Calculated properties

r2SCAN-L predicts that InGa3Al3N7 (space group R3m, rhombohedral) has an average electron effective mass of 0.26 m0.
PBEsol predicts that Rh2PtSn (space group P4/mmm, tetragonal) has an enthalpy of formation of -0.33 eV/atom.